{"formula": "zinc-blende CdS", "sg": "F-43m", "case": "Sn on Cd's site, in the growth that favours it most, with chemical potentials relative to the elements of -0.47 eV for Sn and -1.11 eV for Cd", "xc": "r2SCAN with HSE06 band edges", "remark": "not checked against measurements", "E_form at the VBM (q = +2) [eV]": -1.90, "E_form at the VBM (q = 0) [eV]": 1.02}
{"formula": "a-InGaZnO (In:Ga:Zn = 1:3:2)", "case": "Zn atom (neighbours O at 1.91, 1.94, 1.97 and 2.07 Å; nearest metal Zn at 2.81 Å; 4.31 Å from the defect) at an O vacancy (charge +1; the missing O was bonded to 2 Ga and 1 Zn; nearest metals Ga at 1.7 Å, Zn at 2.9 Å, Ga at 3.0 Å, Ga at 3.1 Å and Ga at 3.3 Å)", "xc": "HSE06 on r2SCAN geometries", "remark": "not checked against measurements; a learned potential made the glass; the isotropic part lacks core polarization; this form is never the stable one in HSE06", "A_iso(⁶⁷Zn) [MHz]": 10.7, "⁶⁷Zn hyperfine coupling Axx (smallest-magnitude principal value) [MHz]": 10.1, "principal ⁶⁷Zn HFCC (middle in magnitude) [MHz]": 10.3, "⁶⁷Zn HFC tensor principal value of greatest magnitude [MHz]": 11.7}
{"formula": "α-cristobalite SiO2(101) with 4.9 Si-CH3 per nm²", "case": "F atom (in C4F6; bonded to C; F-C 1.31 Å; one of 3 alike) of reacted hexafluorobutadiene (turned into C5H3F6 (with CH3 from the slab, on Si)), coverage 0.61 per nm²", "xc": "PBEsol ΔSCF on r2SCAN+rVV10 geometries", "remark": "its lab check passed, but had no case like this; other products may be lower", "F 1s core-level binding energy (CLBE, from the surface's pre-adsorption vacuum level, aligned to one measured peak) [eV]": 693.30}
{"formula": "(111)-oriented polar orthorhombic HfO₂ (space group Pca2_1) between short-circuited (0001)-oriented ruthenium electrodes", "case": "6 cation planes thick, hcp Ru strained to fit the film, abrupt single-domain model, polarization counted from cubic fluorite, polarized from bottom to top, with one O vacancy in the outermost layer at the top interface, one per 45 Å², neutral cell", "xc": "RPBE on r2SCAN+rVV10 geometries", "remark": "not checked against measurements", "vacancy formation energy E_f (O₂ reference at 0 K, no correction) [eV]": 3.42}
{"formula": "clean (110) facet of Mo", "case": "MoCl5 adsorbed on a full inhibitor layer of tris(dimethylamino)(methyl)silane (bound by SiMe(NMe2)3 → SiC5H15N2* + C2H6N*; 1.3 per nm²), less one molecule per cell,, lateral cell area: 1.54 nm²", "xc": "transition-state theory on optB88-vdW//r2SCAN+rVV10", "remark": "not checked against measurements; its electronic state is in doubt; with estimated vibrations", "molecular desorption activation energy from the local Arrhenius slope at 400 °C [eV]": 6.53, "log10 k_des (k_des in s⁻¹) for desorption of the intact molecule at 250 °C": -44.9, "log10 k_des (k_des in s⁻¹) for desorption of the intact molecule at 400 °C": -30.8, "log10 k_des (k_des in s⁻¹) for desorption of the intact molecule at 550 °C": -22.0}
{"formula": "methylated silica glass (SiCOH) with equal numbers of methyl groups and Si atoms (simulation cell Si₂₂C₂₂O₃₃H₆₆)", "case": "reaction Si-O + H2 → Si-H + H-O of one molecule with one Si-O bond, at one Si–O–Si linkage of 132°, 1.63 Å breaking bond selected for a low-energy saddle point, target Si bonded to 3 O and 1 C, leaving O to 2 Si", "xc": "transition-state theory on r2SCAN+rVV10", "remark": "not checked against measurements; the glass is a bond-switching model; no tunnelling or back reaction", "log10 of the pre-exponential factor in s⁻¹ at 900 °C, including the zero-point contribution": 9.3}
{"formula": "amorphous InGaZnO₄ (a-InGaZnO₄)", "case": "O atom (bonded to 1 In, 1 Ga and 1 Zn; 2.84 Å from the defect) at an O vacancy (charge 0; the missing O was bonded to 2 In and 1 Ga; nearest metals In at 1.9 Å, In at 1.9 Å, Ga at 3.0 Å, In at 3.1 Å and Ga at 3.5 Å)", "xc": "LAK on r2SCAN geometries", "remark": "such values missed their lab check; a learned potential made the glass", "¹⁷O C_Q [MHz]": 4.63}
{"formula": "formation of [Co(NO₃)₂(H₂O)₃] and 2 H₂O from [Co(NO₃)(H₂O)₅]⁺ and NO₃⁻ in aqueous solution", "case": "ligand, in any protonation state: nitrate", "xc": "ωB97M-V/SMD//B3LYP-D4 with 12 explicit outer waters", "remark": "this method missed its lab check; the method's mean absolute error on like measurements is 1.8 log units", "lg K for complex formation at 25 °C": 0.7, "ΔG° of reaction at 25 °C [kJ/mol]": -3.8}
{"formula": "bare Ru(0001) versus 4H-SiC(0001), with one OH on each top Si atom", "case": "initial uptake of tricarbonyl(trimethylenemethane)ruthenium after the inhibitor (dimethylamino)trimethylsilane (100 Pa; a layer with a one-molecule gap in each cell wherever it stays), precursor at 10 Pa", "xc": "transition-state theory on r2SCAN+rVV10 (no better than guessing on published processes)", "remark": "this method missed its lab check on sticking probabilities; first steps on ideal surfaces, not a film's selectivity; this approach missed its lab check on selectivity; uptake on Ru(0001) may be too high; uptake on hydroxylated SiC may be too high", "log₁₀ of the uptake-rate ratio of Ru(0001) to hydroxylated SiC at 150 °C": 21.2, "log₁₀ of the uptake-rate ratio of Ru(0001) to hydroxylated SiC at 250 °C": 17.8, "log₁₀ of the uptake-rate ratio of Ru(0001) to hydroxylated SiC at 350 °C": 15.6}
{"formula": "amorphous indium-gallium oxide (1:5 In:Ga)", "case": "Ga atom (neighbours O at 1.86, 1.87 and 1.92 Å; H at 1.53 Å; nearest metal Ga at 2.94 Å; 1.53 Å from the defect) at interstitial H (charge -1; as H on metal; nearest metals Ga at 1.5 Å, Ga at 2.5 Å, In at 2.5 Å, Ga at 3.0 Å and Ga at 3.2 Å)", "xc": "LAK ΔSCF on r2SCAN geometries", "remark": "not checked against measurements; a learned potential made the glass; usually not the lowest form at this charge; includes a lasting rearrangement of the glass; without the cell's charged background, about 0.2 eV higher per unit of positive charge", "Ga 2p core-level binding energy shift relative to the Ga average in the defect-free film [eV]": -0.50}
{"formula": "OH⁻-induced rupture of the Si–C bond of Si(OH)₂F-CH₂SiH₃ (a molecular model of SiC or SiCO) in aqueous media", "case": "3 extra explicit H2O, [etchant] = 1 M, associative pathway", "xc": "ωB97M-V/SMD//B3LYP-D4", "remark": "this method missed its lab check", "electronic energy of the pre-reaction complex with respect to the separated reactants [kJ/mol]": -95.4, "electronic energy change from the isolated reactants to the first TS (silicon–oxygen bond formation and 2 hydrogen transfers) [kJ/mol]": -39.3, "ΔE_elec of the intermediate (adduct) vs. separated reactants [kJ/mol]": -86.7, "electronic energy of TS2 (Si-C bond cleavage and H transfer) relative to the separated reactants [kJ/mol]": 22.6, "electronic energy of the post-reactive complex measured from the reactants at infinite separation [kJ/mol]": -167.3}
{"formula": "hydroxylated (1̄11) face of monoclinic-phase HfO₂ bearing 2.3 terminal and 2.3 bridging OH groups per square nanometer", "case": "C atom (in C4H10Al; bonded to 2 H, C and Al; C-C 1.54 Å, C-Al 1.97 Å) of the adsorbed product of the step O-H* + AlEt3 → O-AlEt2* + C2H6, adsorption density 0.76 nm⁻²", "xc": "HSE06 ΔSCF on r2SCAN+rVV10 geometries", "remark": "not checked against measurements; the product may have lower forms", "C 1s core-level shift vs. C bonded to 2 H, C and Al in gas-phase Al(C2H5)3 [eV]": -1.05}
{"formula": "the reaction Al(CH3)2* + IrCl(CO)3* → Al(CH3)2Cl* + Ir(CO)3* on Al/Ir-terminated IrAl(110)", "xc": "rev-vdW-DF2", "remark": "this method puts whole depositions too far uphill", "reaction energy with each species adsorbed separately [eV]": -0.86}
{"formula": "elementary step N₂H₄* + * → NH₂NH* + H* on Ru(0001)", "xc": "RPBE//rev-vdW-DF2", "ETS − EIS, with the adsorbed reactant as initial state [eV]": 0.92, "saddle-point energy with respect to the gaseous reactant [eV]": 0.13}
{"formula": "bare Co(0001)", "case": "C atom (in C5H5; bonded to H and 2 C, and to Co of the surface; one of 5 alike) of reacted MgCp2 (split into C5H5Mg (on Co) and C5H5 (on Co)), coverage 1.19 per nm²", "xc": "r2SCAN+rVV10", "remark": "other products may be lower", "bond length d(C-H) [angstrom]": 1.08, "shortest C-C bond distance [angstrom]": 1.45, "longest C–C bond [angstrom]": 1.46, "C(adsorbate)-Co(surface) bond distance [angstrom]": 2.08, "z coordinate relative to the highest non-hydrogen atom of the slab without adsorbate [angstrom]": 2.1}
{"formula": "a-InGaZnO (In:Ga:Zn = 5:1:3)", "case": "In atom (bonded to 5 O; 3.86 Å from the defect) at an O vacancy holding one H (charge -1; as H on metal; the missing O was bonded to 1 Ga and 2 Zn; nearest metals Zn at 2.0 Å, Zn at 2.0 Å, Ga at 2.1 Å, In at 2.6 Å and Ga at 3.3 Å)", "xc": "DFT (r2SCAN)", "remark": "not checked against measurements; a learned potential made the glass; metals trap two of the electrons, and in HSE06 such forms are almost never as stable as charge +1; without the cell's charged background, about 0.2 eV higher per unit of positive charge; with the core hole its sign may differ", "initial-state indium 1s core-electron binding energy minus its mean value in the film without defects [eV]": -0.28, "initial-state contribution to the In 1s binding energy shift, referenced to the same atom with no defect present [eV]": 0.09}